crystal	symmetry	method	MAE density [MJ/m³]	MCA energy [meV per magnetic atom]
tetragonal Zn$_2$Ir$_2$Cr	I4/mmm	r²SCAN+SOC	3.05	1.3